Calculated properties

hydroxylated w-ZnO(0001) with a bridging OH coverage of 5.6 nm⁻², O atom (in C2H7OSn; bonded to H and Sn, and to Zn of the surface; donating an H bond to O) of the adsorbed product of the step O-SnMe3* + H2O → O-SnMe2(OH)* + CH4 (earlier: SnMe4 binds at O-H and loses Me as CH4), coverage 0.92 × 10¹⁴ cm⁻²
functional: HSE06 ΔSCF on r2SCAN+rVV10 geometries
remark: not checked against measurements; the slab has an unscreened polarization field; the product may have lower forms
O 1s core-level shift with respect to O bound to 2 H atoms in gaseous H2O: -5.46 eV

zinc blende GaAs in F-43m, As–Be complex (AsGa–BeGa), charge 0, spin 1/2, about Cs symmetry, nucleus: As with 3 Ga at 2.48 to 2.49 Å and 1 As at 2.52 Å, 4.13 Å from the atom with the most spin, mean of 2 alike
functional: PBEsol on HSE06 geometries
CQ(⁷⁵As): 119 MHz
Voronoi spin population of the atom: 0.113 electrons

Zn substituting for Al at the (211) twin boundary in θ-CuAl2, one solute per 0.74 nm² of boundary area
functional: GGA-PBEsol
remark: not checked against measurements
energy change on moving the solute from a substitutional site in bulk CuAl2 to the most stable segregation site: -0.22 eV

regular Si-N bond near the nitrided SiO2/4H-SiC interface on the polar faces, 1.2 Å into the 4H-SiC from interface 2, the C face, (000-1), of 4H-SiC against nitrided SiO2, total charge 0, reaction: Si-N + H2 → Si-H + H-N
functional: HISS + transition-state theory with a kT/h prefactor
remark: one path at one site in one model; not checked against measurements
lg(kf/s⁻¹), ZPE-corrected, at 125 °C: -11.2
lg(kf/s⁻¹), ZPE-corrected, at 400 °C: -1.1
decadic logarithm of the ZPVE-corrected rate constant of the reverse reaction in s⁻¹ at 125 °C: 2.9
decadic logarithm of the ZPVE-corrected rate constant of the reverse reaction in s⁻¹ at 400 °C: 7.2

elementary reaction MoOCl4(ads) + SiCl3(ads) → MoOCl3(ads) + SiCl4(ads) on Mo/Si-terminated tetr-MoSi2(110)
functional: optB88-vdW//rev-vdW-DF2
remark: the same calculation in rev-vdW-DF2 missed its lab check
Ea relative to separately adsorbed reactants: 0.57 eV

wurtzite GaN in P63mc, Li on Ga's site next to Mg on Ga's site, charge -1, spin 1, about Cs symmetry, nucleus: Ga with 4 N at 1.92 to 1.96 Å, 1.92 Å from the atom with the most spin, mean of 2 alike
functional: DD-PBE0 on HSE06 geometries
⁶⁹Ga quadrupolar coupling constant CQ: 10.1 MHz
Voronoi spin population of the atom: -0.004 electrons

ordered AlSb0.75As0.25 in P-43m, As-site H (HAs), ordered alloy, chemical potentials referenced to the elemental phases
functional: rev-vdW-DF2 with HSE06 band edges
remark: not checked against measurements
defect formation energy E^f for a mid-gap Fermi level: 3.19 eV
thermodynamically stable charge state at EF = E_VBM + Eg/2: 0.00 e

zinc blende CdTe in F-43m, Cd-site Cu (CuCd), most stable configuration of each charge state
functional: r²SCAN
remark: not checked against measurements
ΔV_rel (q = -1, EF = EV): -24.9 Å3
defect relaxation volume in charge state -1 at EF = E_CBM: -37.6 Å3
gradient of formation energy against tensile biaxial strain, (001) plane, charge -1, p-type limit (EF at VBM): 41 meV/%
slope of defect formation energy vs. tensile strain, uniaxial stress along [110], charge -1, Fermi level at the valence band edge: 21 meV/%

clean Pt(111) surface, O atom (in CO; bonded to C) of the adsorbed product of the step Ni(CO)4 → Ni(CO)3* + CO*, coverage 0.94 × 10¹⁴ cm⁻²
functional: r2SCAN ΔSCF on r2SCAN+rVV10 geometries
remark: its lab check passed, but had no case like this; the program warned about the relaxation's electronic state; the product may have lower forms
O 1s BE (vs. EF, one-point calibration to experiment): 530.36 eV

the second transition state in the aqueous cleavage of the Si-N bond of SiF3-N(SiH3)2 (a cluster model of silicon nitride) by HF2⁻, 6 further explicit waters, etchant at 1 mol/L, associative path; at this point: Si-F forms and H transfer
functional: B3LYP-D4/C-PCM
Si-N bond distance (bond to the leaving group): 1.750 Å
abs(ν_imag): 104 cm-1
length of the partially formed Si-F bond: 2.575 Å
angle between the incoming and leaving groups at the reaction center: 179 degrees

a-SiO2/a-InGaZnO4 stack (model 2), In atom (bonded to 4 O at 2.10 to 2.12 Å and 1 N at 2.13 Å; bonded to the added N; 0.1 Å into the amorphous InGaZnO4 from the interface) at an O vacancy with added N (charge -1; 1.7 Å into the amorphous SiO2 from the interface) in a stack
functional: HSE06 ΔSCF
remark: atoms' shifts narrowly missed their lab check; one small model of the interface
In 3d BE shift vs. the same atom without the defect: -0.41 eV

alpha-Al2O3, Mg–Y complex (MgAl–YAl), charge 0, spin 1/2, about C1 symmetry, nucleus: Y with 8 O at 2.07 to 3.05 Å, part of the defect, 4.12 Å from the atom with the most spin
functional: HSE
remark: the isotropic part lacks core polarization
A_iso(⁸⁹Y): -14.2 MHz
anisotropic ⁸⁹Y hyperfine parameter b (A∥ = a + 2b): -4.55 MHz